Simulation summary

## the aqueous equilibrium [Cr(H2O)6]³⁺ + H2PO4⁻ ⇌ [Cr(H2PO4)(H2O)5]²⁺ + H2O, ligand, in any protonation state: phosphate
PBE0-D3(BJ)/SMD//B3LYP-D4 with no outer waters results
remark: the same calculation in ωB97M-V/SMD missed its lab check; the method's mean absolute error on like measurements is 8.8 log units
log10 of the complex formation constant at 25 °C: 12.0